{"compound": "methylated amorphous SiO₂ as a model for SiOCH, with 2.8 Si–CH₃ nm⁻² and 1.4 OH nm⁻²", "system": "reaction Mo(PhEt)2 → Mo(PhEt)* + PhEt (Mo(PhEt)2 = bis(ethylbenzene)molybdenum), 1.45 nm² slab cell, gas phase at 10 Pa", "method": "transition-state theory on rev-vdW-DF2//r2SCAN+rVV10", "remark": "this method missed its lab check on sticking probabilities; a higher saddle may lie on the way; a lower path may exist; an approximate top, which may be no true saddle; one patch of a glass that a learned potential made; the saddle covers only part of the step; the saddle may be that of another motion; the slab may have a lower form; with estimated vibrations", "common logarithm of the net per-site reaction rate in s⁻¹ at 150 °C, competition from other reactions ignored": -25.1, "common logarithm of the net per-site reaction rate in s⁻¹ at 250 °C, competition from other reactions ignored": -20.0, "common logarithm of the net per-site reaction rate in s⁻¹ at 350 °C, competition from other reactions ignored": -16.6, "common logarithm of the net per-site reaction rate in s⁻¹ at 450 °C, competition from other reactions ignored": -14.2}